FeFrF6 (space group R-3m, no. 166); DFT-PBEsol; calculated band gap: 1.8 eV